Calculated properties

We ran r²SCAN on the (100) surface plane of K2Mo2O7 (potassium dimolybdate) (P-1) (top layer O, then O and O, from the bulk band edges) and found that its VBM depth below vacuum is 7.54 eV.
When the (10-1) surface of ZrSe2S (P21/m) (ending in S over 2 Se, from the bulk band edges) is calculated with HSE06, the VBM depth below vacuum is 5.80 eV.
When the Ba3V2O3S4 (10-11) surface (P63) (top layer BaS, then V, from the bulk band edges) is calculated with r²SCAN, the VBM depth below vacuum is 3.61 eV.
We ran HSE06 on the CaSnIrO6 (0001) surface (P-31c) (top layer a half layer of Ca, then 3 O, from the bulk band edges) and found that its VBM depth below vacuum is 5.89 eV.